Simulation summary

At the TPSSh level, Pb4Sn2STe5 in P3m1, #156 shows a volume of 32.4 Å³ per atom.
At the PET-OMat-S (machine-learned potential) level, Cd3HgTe4 in Pm-3m shows a formation energy of -0.21 eV per atom.
According to GGA-PBEsol, BaZnGe2O6 in R-3 (on the lattice of SrZnGe2O6) has an elastic constant C13 of 73.71 GPa, an elastic constant C33 of 247.8 GPa, an elastic constant C44 of 29.46 GPa, a Poisson's ratio (Hill average) of 0.332, a longitudinal speed of sound in a polycrystal of 6.222 km/s and a transverse speed of sound in a polycrystal of 3.119 km/s.
At the HSE level, SrMgO4 in C2, #5 (+1.5% equibiaxial strain in (100)) shows a theoretical smallest direct gap of 5.197 eV, a hole mass (harmonic mean over directions) of 1.829 m_e, a median energy of the optical transitions of 12.29 eV, an energy relative to the unstrained cell of 2.967 meV/atom and a mean in-plane stress, positive in tension of 2.870 GPa.
According to DFT-LDA, PbHg5Se6 in C2/m, #12 (remark: doubtful: it includes the strain energy of another functional's geometry) has a formation energy of -0.21 eV per atom.
According to HSEsol, MgZnPb in P6_3/mmc, #194 has a theoretical band gap of 0.00 eV.
At the GFN1-xTB (tight binding) level, AuCu8 in I4/mmm (remark: without LO-TO splitting) shows a highest zone-center phonon of 141 cm⁻¹.
At the DFT-LDA level, Ba2SiO4 in P2_1/m, #11 (-3.6% equibiaxial strain in (100)) shows a theoretical smallest direct gap of 4.466 eV.